First-principles data

[SCAN+rVV10] orthorhombic K3AuSn4 (space group Pmmn, orthorhombic), pressure: 3 GPa: computed E_gap = 0.41 eV
[r2SCAN meta-GGA] monoclinic Ba3TaSe6 (space group C2/m, monoclinic): near-Fermi-level density of states (DOS, window half-width ≈ 0.2 eV) = 0.679 states/eV per atom